We ran r2SCAN, harmonic on Na3AgBr4 [Pm-3m, No. 221] (element: Ag, at: R) and found that its RMS displacement of Ag along one axis at 298 K (r2SCAN) is 0.182 Å.